Calculated properties

At the r²SCAN level, Ga5AlN2Sb4 in P3m1 shows a density of states within about 0.4 eV of the Fermi level of 0.131 states/eV per atom.